Simulation summary

## SiH3N(CH3)2* → N(CH3)2* + SiH3* on Si-terminated NiSi2(111) with 5.2 CH2CHCH2 nm⁻² preadsorbed, 1.15 nm² of surface per periodic cell
optB88-vdW//rev-vdW-DF2 results
remark: the same calculation in rev-vdW-DF2 missed its lab check on clean surfaces' barriers; the layer has a lower arrangement that the search missed; the barrier may be too high, as the path starts above the reactants' lowest state; the surface itself rearranges; the search may have missed a lower arrangement of the layer; the path may rise further; only an estimate, as no saddle converged
energy of the transition state relative to the gas-phase reactant: 1.88 eV

## cubic Y2O3 [Ia-3], Ca_Y–Zr_Y, charge 0, on the Y site with 6 O at 2.28 Å and the Y site with 6 O at 2.25 to 2.33 Å, atom: Ca with 6 O at 2.35 to 2.46 Å, part of the defect
PBEsol ΔSCF on r²SCAN geometries results
remark: such values missed their lab check, which had only other elements
core-level Ca 2p binding-energy shift (relative to Ca on Y's site at charge -1): 0.36 eV

## SiHI3 adsorbed on Mo/Si-terminated tetragonal MoSi2(110)
optB88-vdW//rev-vdW-DF2 results
remark: the same calculation in rev-vdW-DF2 missed its lab check on binding energies; some starts fell apart, so it may be short-lived
harmonic free energy of adsorption at 10 Pa (200 °C): -1.70 eV
harmonic free energy of adsorption at 10 Pa (300 °C): -1.42 eV
harmonic free energy of adsorption at 10 Pa (400 °C): -1.15 eV

## CH2NH on Al-terminated ZrAl3(110) with the ZrAl₃-type (D0₂₃) structure
detailed balance with unit sticking on optB88-vdW//rev-vdW-DF2 results
remark: the same calculation in rev-vdW-DF2 missed its lab check on binding energies
log10 of the desorption rate constant in s⁻¹ (200 °C): -1.1
log10 of the desorption rate constant in s⁻¹ (300 °C): 2.2
log10 of the desorption rate constant in s⁻¹ (400 °C): 4.4

## surface decomposition of AlCl2I* to AlClI* + Cl* on the Al termination of Ni2Al3(10-11)
rev-vdW-DF2 results
remark: this method missed its lab check
activation barrier from the adsorbed reactant: 0.38 eV
energy of the transition state relative to the gas-phase reactant: -2.32 eV

## Sb-doped MgZnO2 (Pmc2₁), 6.25% Sb_Zn, 1.3×10²¹ cm⁻³, ordered alloy, periodic array of neutral dopants, at the undoped r2SCAN lattice, site symmetry m
r2SCAN results
remark: not checked against measurements; another form is close in energy, and other methods may prefer it
lattice strain along a if the cell were freed: 0.370 %
lattice strain along b if the cell were freed: 0.469 %
lattice strain along c if the cell were freed: 0.979 %
linear lattice strain per dopant density: 4.58 Å³
calculated change in the band gap from the dopants' lattice strain alone: -0.066 eV

## C [Fd-3m], O on C's site, neutral, 2 unpaired electrons
HSE06 (partly with r²SCAN force constants) + T-matrix results
remark: not checked against measurements; leaves out scattering by the defect's spin or reorientation; from a small supercell, whose images affect the defect strongly
lowest resonant phonon-scattering frequency (sharp or broad, from the scattering phase shifts): 13 THz

## amorphous 3:2:1 indium-gallium-zinc oxide, O atom (bonded to 2 In and 1 Ga; 2.77 Å from the defect) at interstitial H (charge -1; as a hydroxyl; nearest metals Ga at 2.4 Å, In at 2.8 Å, In at 3.0 Å, In at 3.2 Å and Ga at 3.2 Å)
r2SCAN results
remark: not checked against measurements; a learned potential made the glass; it may ionize in a larger cell; metals trap two of the electrons, and in HSE06 such forms are almost never as stable as charge +1; includes a lasting rearrangement of the glass; without the cell's charged background, about 0.2 eV higher per unit of positive charge; with the core hole its sign may differ
initial-state O 1s binding-energy shift (relative to its element's mean in the defect-free film): -0.41 eV
initial-state O 1s binding-energy shift (relative to the same atom without the defect): -0.20 eV

## bare Si0.5Ge0.5(100), with buckled dimers (p(2×2)), C atom (bonded to 2 F and C, and to Si of the surface) of intact adsorbed hexafluorobutadiene, coverage 0.82 per nm²
PBEsol ΔSCF on r²SCAN+rVV10 geometries results
remark: its lab check passed, but had no case like this; one random arrangement of the alloy
core-level C 1s binding energy (from the vacuum level of the adsorbate-free surface, calibrated to one measured line): 293.41 eV

## Mn_4 on clean W-terminated WC(0001), unreacted with the surface
r²SCAN+rVV10 results
remark: this method missed its lab check
energy of the heaped or upright form less the flat-lying form: 1.16 eV

## atomic Si adsorbed on the Si/W-terminated surface of (110)-oriented C11b WSi2, bulk-terminated surface
RPBE + transition-state theory with r²SCAN vibrations results
remark: the same calculation in r2SCAN missed its lab check on pure metals' adatoms; this ideal face wouldn't be stable in equilibrium
log10 of the defect's own diffusion coefficient in cm²/s at 300 °C (across [-110]): -7.1

## Si(100)-(2×1), with one OH and one H on each dimer, and every OH on the same side of the row, Al atom (in C6H19AlN3; bonded to 3 N, and to O of the surface) of reacted Al(NMe2)3 (turned into C6H19AlN3 (with H from the slab, on O)), coverage 0.85 per nm²
r²SCAN on r²SCAN+rVV10 geometries results
remark: the surface is metastable, as it has a lower form; other products may be lower
Bader charge of Al (ground state): 2.43 e
Bader charge of Al (with the core hole, counting its charge): 2.81 e
adsorbate's gain of Bader electrons with the core hole (which overstates the charge transfer): 0.18

## the gas-phase ion-pair formation e⁻ + Cu(thd)2 → Cu(thd)⁺ + thd⁻ + e⁻, thd: 2,2,6,6-tetramethyl-3,5-heptanedionato
ωB97M-V//ωB97X-D3(BJ) results
remark: not checked against measurements
thermochemical threshold energy at 0 K: 7.95 eV

## wurtzite AlN [P63mc], Ir on Al's site, charge -1, 3 unpaired electrons
HSE06 results
distance from Ir to N (the nearest N): 2.10 Å
stretching force constant between Ir and N (the nearest N): 7.3 eV/Å²
distance from Ir to N (the 2nd to 4th nearest N): 2.13 Å
stretching force constant between Ir and N (the 2nd to 4th nearest N): 7.3 eV/Å²

## indium zinc oxide (amorphous, 1 In per 2 Zn), O atom (bonded to 2 In and 2 Zn; 3.27 Å from the defect) at interstitial H (charge -1; as H on metal; nearest metals Zn at 1.8 Å, In at 2.0 Å, In at 2.1 Å, Zn at 2.9 Å and Zn at 2.9 Å)
HSE06 on r²SCAN geometries results
remark: such values missed their lab check; a learned potential made the glass; usually not the lowest form at this charge; includes a lasting rearrangement of the glass
quadrupole coupling C_Q of ¹⁷O: 1.73 MHz

## one In atom on unsupported 1H-MoS2 monolayer at 6% biaxial tensile strain with a closest pair of S vacancies split between the two faces
RPBE on r²SCAN+rVV10 geometries results
remark: the same calculation in r2SCAN+rVV10 missed its lab check; the saddle is unconfirmed
energy relative to the free atom (at the transition state for passing through): -0.66 eV
energy relative to an adatom on the pristine sheet (at the transition state for passing through): 0.85 eV